| Compound | Symmetry | Method | Remark | Energy of formation [eV per atom] |
|---|---|---|---|---|
| cubic Y4NO3 | Pm-3m, no. 221 | OFR2 | - | -2.74 |
| trigonal ScHf3O2S2 | P3m1, no. 156 | PBEsol | - | -1.96 |
| tetragonal Tl2MgSiS4 | I-42m, no. 121 | r²SCAN | - | -0.93 |
| rhombohedral Sc2PC | R-3m, no. 166 | N12 | - | -0.72 |
| rhombohedral Na3VS3Se | R3m, no. 160 | MACE-MPA-0 (machine-learned potential) | - | -0.97 |
| cubic Sr2AuSb | Fm-3m, no. 225 | TPSS | - | -0.93 |
| cubic ScNiPdIn | F-43m, no. 216 | RPA@r²SCAN | - | -0.67 |
| Y2RuPdZn | Imm2 | PBEsol | - | -0.57 |
| tetragonal SrMo2O4 | I4_1/amd, no. 141 | rSCAN | doubtful: it includes the strain energy of another functional's geometry | -2.17 |
| trigonal Zn6Se5S | P31m, no. 157 | PET-OMat-S (machine-learned potential) | - | -0.72 |
| monoclinic SnZr2Se3Te3 | Cm, no. 8 | rVV10 | - | -0.74 |
| trigonal Zr5VC6 | P-3m1, no. 164 | PET-OMat-S (machine-learned potential) | - | -0.79 |